{"formula": "Zn3STe2", "sg": "I-4m2", "xc": "B3LYP", "theoretical energy gap [eV]": 2.19}